Simulation summary

gaseous GeFBr3, name: tribromofluorogermane by G0W0@ωB97X-D3(BJ)//ωB97X-D3(BJ) (remark: not checked against measurements) -> ionisation energy of occupied level 9, counted from the highest, degenerate levels grouped 24.9 eV, ionisation energy of occupied level 10, counted from the highest, degenerate levels grouped 25.7 eV, ionisation energy of occupied level 11, counted from the highest, degenerate levels grouped 36.7 eV